Crystal & Method & Remark & d(Te-C) to the leaving ligand in the reactant [Å] & Total WMBO to the leaving ligand & Compliance-based force constant of the bond that breaks [N/m] & QTAIM charge of the leaving ligand in the reactant [e] & Bond snapping energy (electronic, unrelaxed fragments) [kJ/mol] \\
\hline
gas-phase reaction TeMe → Te + Me & PBE0-D3(BJ) & spin-orbit coupling is treated only roughly & 2.135 & 1.03 & 219 & -0.19 & 270 \\